Simulation summary

BiCa on top of amorphous Al₂O₃ was studied in DFT (r2SCAN) (remark: a learned potential made the glass), where its Φ_m of the separated electrode equals 2.71 eV and its unrelaxed work of separation equals 1.52 J/m2. Within DFT (r2SCAN), Be₃Au on top of amorphous HfO₂ (remark: a learned potential made the glass) is found to have a Φ_m of the separated electrode of 4.10 eV and an unrelaxed work of separation of 3.01 J/m2. Within DFT (r2SCAN), BaMo on amorphous Al2O3 (remark: a learned potential made the glass) is found to have a Φ_m of the separated electrode of 2.27 eV and an unrelaxed work of separation of 2.05 J/m2. PtSc on top of amorphous ZrO₂ was studied in DFT (r2SCAN) (remark: a learned potential made the glass), where its Φ_m of the separated electrode equals 3.21 eV and its unrelaxed work of separation equals 3.24 J/m2. TaSi3 on amorphous Al2O3 was studied in DFT (r2SCAN) (remark: a learned potential made the glass), where its Φ_m of the separated electrode equals 4.62 eV and its unrelaxed work of separation equals 1.29 J/m2. CoRu on top of amorphous HfO₂ was studied in DFT (r2SCAN) (remark: a learned potential made the glass), where its Φ_m of the separated electrode equals 4.47 eV and its unrelaxed work of separation equals 1.97 J/m2. NiTi on top of amorphous Al₂O₃ was studied in DFT (r2SCAN) (remark: a learned potential made the glass), where its Φ_m of the separated electrode equals 3.59 eV and its unrelaxed work of separation equals 2.91 J/m2. Within DFT (r2SCAN), Be3Zr on amorphous HfO2 (remark: a learned potential made the glass) is found to have a Φ_m of the separated electrode of 3.76 eV and an unrelaxed work of separation of 3.28 J/m2.